W$_5$Si$_3$ (I4/mcm, no. 140), W5Si3-type structure, in shear on (110) along [001], other stresses relaxed; RPBE; true shear stress (at 28% shear strain): -0.71 GPa
SrF$_2$ (Fm$\bar{3}$m, no. 225), fluorite-type structure, in shear on (001) along [100], other stresses relaxed; DFT-PBEsol; true shear stress (at 1.4% shear strain): 0.44 GPa; true shear stress (at 3.5% shear strain): 1.10 GPa; true shear stress (at 7% shear strain): 2.21 GPa; true shear stress (at 10.5% shear strain): 3.31 GPa; true shear stress (at 14% shear strain): 4.39 GPa; true shear stress (at 17.5% shear strain): 5.47 GPa
SiC (P6$_3$mc, no. 186), wurtzite structure, in shear on (0001) along [2-1-10], other stresses relaxed; RPBE; true shear stress (at 1.4% shear strain): 2.10 GPa; true shear stress (at 3.5% shear strain): 5.22 GPa; true shear stress (at 7% shear strain): 10.3 GPa; true shear stress (at 10.5% shear strain): 15.1 GPa; true shear stress (at 14% shear strain): 19.4 GPa; true shear stress (at 17.5% shear strain): 23.3 GPa
P (Cmce, no. 64), black-phosphorus-type structure, axes a < c < b, in shear on (010) along [101], other stresses relaxed; r2SCAN+rVV10; true shear stress (at 15.8% shear strain): 0.68 GPa; true shear stress (at 17.5% shear strain): 0.62 GPa
Pd$_2$Si (P$\bar{6}$2m, no. 189), Fe2P-type structure, in shear on (0001) along [-12-10], other stresses relaxed; RPBE; true shear stress (at 1.4% shear strain): 1.26 GPa; true shear stress (at 3.5% shear strain): 3.11 GPa; true shear stress (at 7% shear strain): 5.88 GPa; true shear stress (at 10.5% shear strain): 7.68 GPa; true shear stress (at 12.2% shear strain): 8.31 GPa; true shear stress (at 14% shear strain): 8.74 GPa